compound & symmetry & theory & result \\
\hline
C$_{14}$H$_{13}$N$_{5}$O$_{5}$ & P$\bar{1}$ & r2SCAN+rVV10 & avg. Bader charge (C) 0.49 e; avg. Bader charge (H) 0.13 e; avg. Bader charge (O) -0.92 e; avg. Bader charge (N) -0.79 e \\
rubidium palladium platinum sulfide Rb$_{2}$PdPt$_{2}$S$_{4}$ & Fmmm & DFT-HSE06 & calculated direct gap E$_{g}$^dir 1.82 eV; calculated E$_{gap}$ with SO coupling 1.77 eV; calculated SOC-corrected minimum direct gap 1.77 eV \\